With HSE06, we obtain for H at an interstitial site in GaSb-I a nearest-neighbour H–Sb distance, charge state +1 of 1.75 angstrom.

Calculations on H at an interstitial site in InSb-I with DD-RSH-CAM yield a nearest-neighbour H–Sb distance, charge state +1 of 1.75 angstrom.